hydroxylated monoclinic ($\bar{1}$11) HfO$_2$ with surface densities of 2.3 × 10¹⁴ cm⁻² terminal OH, 2.3 × 10¹⁴ cm⁻² bridging OH and 2.3 × 10¹⁴ cm⁻² H$_2$O, intact adsorbed MoF6, coverage 0.76 per nm² | r²SCAN on r²SCAN+rVV10 geometries (remark: a bond of the surface opens) | adsorbate-induced vacuum level shift relative to the adsorbate-free surface: 0.64 eV
amorphous InGaZnO4 with 6.9 OH per nm², adsorbed product of the step O-Hf(NEtMe)3* + H2O → O-Hf(NEtMe)2(OH)* + HNEtMe (earlier: Hf(NEtMe)4 binds at O-H and loses NEtMe as HNEtMe), coverage 0.86 per nm² | r²SCAN on r²SCAN+rVV10 geometries (remark: one small patch, and a learned potential made the glass; the surface is metastable, as it has a lower form; the product may have lower forms) | adsorbate-induced vacuum level shift relative to the adsorbate-free surface: 0.14 eV
bare (0001)-oriented β-Si$_3$N$_4$ surface, reacted SF6 (split into F2S (on N) and 4 × F (on Si)), coverage 0.67 per nm² | r²SCAN on r²SCAN+rVV10 geometries (remark: the surface is metastable, as it has a lower form; other products may be lower) | adsorbate-induced vacuum level shift relative to the adsorbate-free surface: 0.30 eV
hydroxylated anatase TiO$_2$(001) surface (4.7 terminal OH/nm²), adsorbed product of the step O-H* + Si2Cl6 → O-Si(SiCl3)Cl2* + HCl (SiCl3 = trichlorosilyl), coverage 0.78 per nm² | r²SCAN on r²SCAN+rVV10 geometries (remark: the real surface's full reconstruction is left out; the product may have lower forms) | adsorbate-induced vacuum level shift relative to the adsorbate-free surface: 0.31 eV
H-covered Ge(100)-p(2×1) with all dimers doubly occupied (one H per dimer Ge), adsorbed product of the step Ge-H* + GaMe3 → Ge-GaMe2* + CH4, coverage 0.78 per nm² | r²SCAN on r²SCAN+rVV10 geometries (remark: the product may have lower forms) | adsorbate-induced vacuum level shift relative to the adsorbate-free surface: -0.29 eV
α-cristobalite-type SiO$_2$(101) with a surface fluorine concentration of 4.9 × 10¹⁸ atoms m⁻², intact adsorbed TaCl5, coverage 0.61 per nm² | r²SCAN on r²SCAN+rVV10 geometries | adsorbate-induced vacuum level shift relative to the adsorbate-free surface: -0.04 eV
amorphous Si2N2O with 1.7 NH2, 3.4 OH and 3.4 NH per nm², reacted CO (turned into CH2NO (with NH2 from the slab, on Si)), coverage 0.85 per nm² | r²SCAN on r²SCAN+rVV10 geometries (remark: one small patch, and a learned potential made the glass; the surface is metastable, as it has a lower form; other products may be lower) | adsorbate-induced vacuum level shift relative to the adsorbate-free surface: 0.44 eV
bare InAs(110), adsorbed product of the step H2 → H* + H* (H2 dissociates at a bond to H), coverage 0.64 per nm² | r²SCAN on r²SCAN+rVV10 geometries (remark: the product may have lower forms) | adsorbate-induced vacuum level shift relative to the adsorbate-free surface: 0.01 eV
(NH$_2$ + H)/AlN(10$\bar{1}$0) (one Al-NH$_2$ bond per top Al, one N-H bond per top N), adsorbed product of the step N-H* + Sn(NMe2)4 → N-Sn(NMe2)3* + HNMe2, coverage 1.08 per nm² | r²SCAN on r²SCAN+rVV10 geometries (remark: the product may have lower forms) | adsorbate-induced vacuum level shift relative to the adsorbate-free surface: 0.75 eV
(0001)-oriented α-Al$_2$O$_3$ with its surface hydroxylated to 15.3 bridging OH per nm², intact adsorbed InI3, coverage 0.73 per nm² | r²SCAN on r²SCAN+rVV10 geometries | adsorbate-induced vacuum level shift relative to the adsorbate-free surface: 1.78 eV
hydroxylated ZnO(10$\bar{1}$0) surface of wurtzite with 3.0 terminal OH, 3.0 bridging OH and 3.0 H$_2$O molecules per nm², adsorbed product of the step O-H* + SiH(NMe2)3 → O-SiH(NMe2)2* + HNMe2, coverage 0.75 per nm² | r²SCAN on r²SCAN+rVV10 geometries (remark: the product may have lower forms) | adsorbate-induced vacuum level shift relative to the adsorbate-free surface: -0.23 eV
bare Si0.5Ge0.5(100), with buckled dimers (p(2×2)), reacted N2O (split into N2 (with no bond to the surface) and O (on Si)), coverage 0.82 per nm² | r²SCAN on r²SCAN+rVV10 geometries (remark: one random arrangement of the alloy; other products may be lower) | adsorbate-induced vacuum level shift relative to the adsorbate-free surface: -0.01 eV